Computed values

According to DFT (r2SCAN), AuP in Imma (at 300 K) has a third- to second-order force ratio F<sub>3</sub>/F<sub>2</sub> in percent at classical thermal displacements of 16, a percent 4-phonon contribution to τ⁻¹ of heat-carrying phonons of 25 and a 100 × κ<sub>C</sub>/(κ<sub>P</sub> + κ<sub>C</sub>) of 0.00.
At the r2SCAN+U level, CrGa<sub>2</sub>NiO<sub>6</sub> in C2/c (evaluated at temperature T = 300 K) shows a third- to second-order force ratio F<sub>3</sub>/F<sub>2</sub> in percent at classical thermal displacements of 16, a percent 4-phonon contribution to τ⁻¹ of heat-carrying phonons of 3 and a 100 × κ<sub>C</sub>/(κ<sub>P</sub> + κ<sub>C</sub>) of 2.
At the DFT (r2SCAN) level, monoclinic silver antimony sulfide in C2/c (evaluated at temperature T = 300 K) shows a third- to second-order force ratio F<sub>3</sub>/F<sub>2</sub> in percent at classical thermal displacements of 22, a percent 4-phonon contribution to τ⁻¹ of heat-carrying phonons of 22 and a 100 × κ<sub>C</sub>/(κ<sub>P</sub> + κ<sub>C</sub>) of 22.
According to DFT (r2SCAN), AgZnCr4Se8 in F-43m (at 600 K) has a third- to second-order force ratio F<sub>3</sub>/F<sub>2</sub> in percent at classical thermal displacements of 27, a percent 4-phonon contribution to τ⁻¹ of heat-carrying phonons of 13 and a 100 × κ<sub>C</sub>/(κ<sub>P</sub> + κ<sub>C</sub>) of 7.